Calculated properties

* CdAg2SiTe4 (space group I-42m, No. 121), (100) facet, 12.5 Å thin film: HSE06 average nearest-neighbor distance ⟨dNN⟩ 2.598 Å, extent of the slab's atomic coordinates along the surface normal 12.89 Å, minimum distance between any two atoms 2.454 Å
* RhTaP (space group P31m, No. 157), neutral C in an interstitial position (C_i), 27 atoms per supercell, pure elements as reference: LDA (remark: doubtful: it includes the strain energy of another functional's geometry) formation enthalpy 1.53 eV
* Hf2S3Te (space group C2/m, No. 12), atomically thin sheet, 1-layer: r²SCAN (remark: doubtful: it includes the strain energy of another functional's geometry) formation energy per atom -1.59 eV atom⁻¹
* La8Rh5Co (space group I-4), Mn substituting for Rh (site 1 of 2), 1 in 10: HSE06 (remark: doubtful: the cells may be in different spin or electronic states, so their differences needn't come from the stated change) substitution energy E_sub 1.59 eV
* PbCa2I6 (space group P-31m, No. 162), neutral vacant Ca site (Va_Ca), 27-atom supercell: HSE06+D3(BJ) theoretical largest gap near EF 3.755 eV, theoretical highest occupied to lowest unoccupied eigenvalue gap 0.000 eV
* Al2Ru (space group I4/mmm, No. 139), As incorporated on the Ru sublattice (As_Ru), 1/9 substitution: PBEsol substitution energy E_sub 3.66 eV
* Sn5GaMg4 (space group P4/mmm, No. 123): r2SCAN+rVV10 average DOS within approximately ±0.2 eV of the Fermi level 0.405 states/eV per atom
* Eu2H3Cl (space group P-3m1, No. 164), neutral vacant H site (Va_H) (12-fold site), 24-atom supercell: PBEsol average displacement of first-nearest-neighbor atoms away from the defect site -0.012 Å, maximum host-atom displacement 0.078 Å
* NbAlSrO5 (space group C2/c, No. 15), Ti incorporated on the Nb sublattice (Ti_Nb), 1/4 substitution: MACE-MPA-0 (machine-learned potential) substitution energy E_sub 0.43 eV
* Al2Ag2Sr (space group Cmme, No. 67), Sn incorporated on the Al sublattice (Sn_Al) (4-fold site), 1/12 substitution: mBEEF (remark: doubtful: it includes the strain energy of another functional's geometry) substitution energy E_sub -0.31 eV
* AlCr3Nb2 (space group R-3m, No. 166), neutral antisite Nb on the Cr sublattice (Nb_Cr), 24-atom supercell: HSE06 average DOS within approximately ±0.4 eV of the Fermi level 0.439 states/eV per atom
* W2Ta2S7Se (space group Cm, No. 8), atomically thin sheet, 2-layer stack: MS1 (remark: doubtful) EA 5.73 eV
* Bi4Sb2SeTe8 (space group P3m1), neutral Sb interstitial, 45-atom cell, from the pure elements: MACE-MPA-0 (machine-learned potential) (remark: doubtful: it includes the strain energy of another functional's geometry) formation enthalpy 1.35 eV
* AlSc4YN6 (space group C2/m, No. 12), (100) facet, 9.5 Å thin film: mTASK EA 1.07 eV
* SrMoNiP2 (space group I-4m2), neutral Ni vacancy, 25-atom cell, from the pure elements: MS-B86bl (remark: doubtful: it includes the strain energy of another functional's geometry) formation enthalpy 1.59 eV
* calcium-intercalated graphite (CaC6), (10-10) facet, 5.0 Å thin film: PET-MAD-S 1.6 (machine-learned potential) γ_surf 2.48 J/m^2